{"compound": "CoPtZrSi2", "space_group": "F222", "method": "PBEsol+DMFT", "largest screened d-shell local moment in the paramagnetic phase [Bohr magnetons]": 0.304, "largest equal-time local magnetic moment of any d shell [Bohr magnetons]": 1.381, "quasiparticle mass enhancement": 1.292}
{"compound": "Sn3MnO8", "space_group": "R-3m", "method": "PBEsol+DMFT", "largest screened d-shell local moment in the paramagnetic phase [Bohr magnetons]": 3.080, "largest equal-time local magnetic moment of any d shell [Bohr magnetons]": 3.273}
{"compound": "SnNiPt5Si2", "space_group": "I-4m2", "system": "keeping the Pt5NiGeSi2 lattice", "method": "PBEsol+DMFT", "largest screened d-shell local moment in the paramagnetic phase [Bohr magnetons]": 0.048, "largest equal-time local magnetic moment of any d shell [Bohr magnetons]": 0.960, "quasiparticle mass enhancement": 1.064}
{"compound": "Fe6NO", "space_group": "R-3", "method": "PBEsol+DMFT", "largest screened d-shell local moment in the paramagnetic phase [Bohr magnetons]": 1.543, "largest equal-time local magnetic moment of any d shell [Bohr magnetons]": 2.287, "quasiparticle mass enhancement": 3.644}
{"compound": "Pd2SnSeS2", "space_group": "C2/m", "method": "PBEsol+DMFT", "largest screened d-shell local moment in the paramagnetic phase [Bohr magnetons]": 0.148, "largest equal-time local magnetic moment of any d shell [Bohr magnetons]": 0.915, "quasiparticle mass enhancement": 1.084}
{"compound": "Ba3Nb2HfO9", "space_group": "P-3m1", "method": "PBEsol+DMFT", "largest screened d-shell local moment in the paramagnetic phase [Bohr magnetons]": 0.293, "largest equal-time local magnetic moment of any d shell [Bohr magnetons]": 1.487, "quasiparticle mass enhancement": 1.316}
{"compound": "NiO2", "space_group": "I41/amd", "method": "PBEsol+DMFT", "largest screened d-shell local moment in the paramagnetic phase [Bohr magnetons]": 0.071, "largest equal-time local magnetic moment of any d shell [Bohr magnetons]": 1.265, "quasiparticle mass enhancement": 1.203}
{"compound": "Pd3Ni3Ta2Mg4", "space_group": "P4/mmm", "system": "keeping the Mg4Ta2Pd3Pt3 lattice", "method": "PBEsol+DMFT", "largest screened d-shell local moment in the paramagnetic phase [Bohr magnetons]": 0.080, "largest equal-time local magnetic moment of any d shell [Bohr magnetons]": 1.004, "quasiparticle mass enhancement": 1.127}
{"compound": "Cr3Ta2C2N3", "space_group": "P3m1", "method": "PBEsol+DMFT", "largest screened d-shell local moment in the paramagnetic phase [Bohr magnetons]": 0.327, "largest equal-time local magnetic moment of any d shell [Bohr magnetons]": 1.929, "quasiparticle mass enhancement": 1.278}
{"compound": "MnNaO2", "space_group": "P2/c", "method": "PBEsol+DMFT", "largest screened d-shell local moment in the paramagnetic phase [Bohr magnetons]": 3.888, "largest equal-time local magnetic moment of any d shell [Bohr magnetons]": 3.968}
{"compound": "D022 TaPd3", "space_group": "I4/mmm", "system": "-0.5% biaxial strain in the (110) plane", "method": "PBEsol+DMFT", "largest screened d-shell local moment in the paramagnetic phase [Bohr magnetons]": 0.015, "largest equal-time local magnetic moment of any d shell [Bohr magnetons]": 0.772, "quasiparticle mass enhancement": 1.014}
{"compound": "Cu8Ni2IrRu", "space_group": "I4/mmm", "method": "PBEsol+DMFT", "largest screened d-shell local moment in the paramagnetic phase [Bohr magnetons]": 0.376, "largest equal-time local magnetic moment of any d shell [Bohr magnetons]": 1.560, "quasiparticle mass enhancement": 1.335}
{"compound": "Y4CoCuS2", "space_group": "Amm2", "method": "PBEsol+DMFT", "largest screened d-shell local moment in the paramagnetic phase [Bohr magnetons]": 0.285, "largest equal-time local magnetic moment of any d shell [Bohr magnetons]": 1.466, "quasiparticle mass enhancement": 1.162}
{"compound": "AlRh3Gd2", "space_group": "R-3m", "system": "at p = 7.5 GPa", "method": "PBEsol+DMFT", "largest screened d-shell local moment in the paramagnetic phase [Bohr magnetons]": 0.040, "largest equal-time local magnetic moment of any d shell [Bohr magnetons]": 1.180, "quasiparticle mass enhancement": 1.046}
{"compound": "MnIrZn4", "space_group": "C2/m", "system": "+0.5% uniaxial strain along [100]", "method": "PBEsol+DMFT", "largest screened d-shell local moment in the paramagnetic phase [Bohr magnetons]": 3.329, "largest equal-time local magnetic moment of any d shell [Bohr magnetons]": 3.479}
{"compound": "NiTa7", "space_group": "I4/mmm", "method": "PBEsol+DMFT", "largest screened d-shell local moment in the paramagnetic phase [Bohr magnetons]": 0.049, "largest equal-time local magnetic moment of any d shell [Bohr magnetons]": 1.083, "quasiparticle mass enhancement": 1.026}
{"compound": "Ru3Ag2Co2", "space_group": "C2/m", "method": "PBEsol+DMFT", "largest screened d-shell local moment in the paramagnetic phase [Bohr magnetons]": 0.702, "largest equal-time local magnetic moment of any d shell [Bohr magnetons]": 1.626, "quasiparticle mass enhancement": 1.727}
{"compound": "ordered Hf0.5Ti0.5Te2", "space_group": "P2/m", "method": "PBEsol+DMFT", "largest screened d-shell local moment in the paramagnetic phase [Bohr magnetons]": 0.140, "largest equal-time local magnetic moment of any d shell [Bohr magnetons]": 1.530, "quasiparticle mass enhancement": 1.118}
{"compound": "Al3Cu2Co2", "space_group": "I4mm", "method": "PBEsol+DMFT", "largest screened d-shell local moment in the paramagnetic phase [Bohr magnetons]": 0.294, "largest equal-time local magnetic moment of any d shell [Bohr magnetons]": 1.366, "quasiparticle mass enhancement": 1.501}
{"compound": "Nb2Ti2Ge3", "space_group": "R-3m", "method": "PBEsol+DMFT", "largest screened d-shell local moment in the paramagnetic phase [Bohr magnetons]": 0.070, "largest equal-time local magnetic moment of any d shell [Bohr magnetons]": 1.705, "quasiparticle mass enhancement": 1.141}
{"compound": "PdSn3P4", "space_group": "Amm2", "method": "PBEsol+DMFT", "largest screened d-shell local moment in the paramagnetic phase [Bohr magnetons]": 0.023, "largest equal-time local magnetic moment of any d shell [Bohr magnetons]": 0.751, "quasiparticle mass enhancement": 1.010}
{"compound": "AlCo4Ti5", "space_group": "P4/mmm", "method": "PBEsol+DMFT", "largest screened d-shell local moment in the paramagnetic phase [Bohr magnetons]": 0.395, "largest equal-time local magnetic moment of any d shell [Bohr magnetons]": 1.658, "quasiparticle mass enhancement": 1.504}
{"compound": "MnFe2Al4", "space_group": "R-3m", "system": "at 5 GPa", "method": "PBEsol+DMFT", "largest screened d-shell local moment in the paramagnetic phase [Bohr magnetons]": 2.873, "largest equal-time local magnetic moment of any d shell [Bohr magnetons]": 3.143}
{"compound": "Ni2Sc7Te2", "space_group": "Imm2", "method": "PBEsol+DMFT", "largest screened d-shell local moment in the paramagnetic phase [Bohr magnetons]": 0.000, "largest equal-time local magnetic moment of any d shell [Bohr magnetons]": 1.035, "quasiparticle mass enhancement": 1.022}